DFT results

According to HSE06@PBE, Li2PdP2O7 in Imma has a computed electronic band gap of 2.65 eV. At the GFN1-xTB (tight binding) level, Ga4Al3As7 in Cm (-1.2% (100) biaxial strain) shows an atomic volume of 22.6 Å³ per atom. At the r²SCAN+D3(BJ)-ATM level, Al4Se3S in P3m1 shows a minimum optical phonon frequency ω_min at the Γ point (imaginary modes negative) of 20.77 cm⁻¹ and an average high-frequency dielectric constant of 5.717. At the PET-MAD-S 1.6 (machine-learned potential) level, HfPtSi in F-43m shows a minimum optical phonon frequency ω_min at the Γ point (imaginary modes negative) of 183.4 cm⁻¹. At the r2SCAN level, rhombohedral Al4C3 in R-3m (-1.5% biaxial strain in the (0001) plane) shows a hole effective mass mh* harmonically averaged over directions of 0.769 mₑ, an E_strain of 7.894 meV per atom and a mean in-plane stress (negative in compression) of -7.347 GPa. According to LDA, wurtzite CuI in P63mc has a computed lowest direct bandgap of 1.240 eV. When CuI (zincblende, F-43m) is measured, the band gap is 3.12 eV (direct, T up to about 10 K). According to PBE+D3(BJ), 1T-HfSe2 in P-3m1 (+1.5% shear strain between [11-20] and [0001]) (remark: without LO-TO splitting) has a highest-frequency Γ mode without LO–TO splitting of 219 cm⁻¹. At the PBEsol level, YNi2B2C in I4/mmm shows an atomic volume of 10.6 Å³ per atom. At the PBEsol level, Cd2HgTe3 in I-4m2 (-2.4% biaxial strain in the (001) plane, other dimensions held) (remark: doubtful: the gap is so narrow that the bands may be inverted) shows an effective mass of electrons of 0.02 mₑ. According to PBE+U, Mg2CoTa2O8 in C2/c has a largest single-site spin moment (m_max) of 2.740 Bohr magnetons. According to PET-OMat-S (machine-learned potential), Sr3HfMn2O9 in P4mm has a minimum optical phonon frequency ω_min at the Γ point (imaginary modes negative) of -64.93 cm⁻¹. At the rev-vdW-DF2 level, a sheet of Sn2Ge2SeTe3 (+1.6% biaxial strain in its plane) (remark: doubtful) shows an IP of 4.29 eV. At the SevenNet-0 (machine-learned potential) level, HfZr3CN3 in P3m1 (+0.75% shear strain between [1-100] and [0001]) shows an E_strain of 0.198 meV per atom and a shear stress of 0.681 GPa. At the PBEsol level, RuCoSi2 in P2_1 shows a computed electronic band gap of 0.00 eV. According to r2SCAN, Cd3Zn2S3Se2 in Cm has a formation enthalpy of -0.82 eV/atom. According to PBE, BaCaZr2O6 in P4/mmm (external pressure of 2 GPa) has a computed lowest direct bandgap of 3.555 eV.